[r²SCAN] aluminium nitride, As substituting for N (AsN), charge state +1, 1 unpaired electron: distance from As to Al (the 3 nearest Al) = 2.26 Å, stretching force constant between As and Al (the 3 nearest Al) = 12.2 eV/Å², distance from As to Al (the 4th nearest Al) = 2.45 Å, stretching force constant between As and Al (the 4th nearest Al) = 4.8 eV/Å²